First-principles data

- Ta-decorated (21-31) twin boundary in hcp Ru, 0.93 nm² per solute atom: RPBE (remark: the same calculation in r2SCAN missed its lab check) ΔE_seg for the most stable segregation site, bulk Ru substitutional reference (negative = attractive) -0.54 eV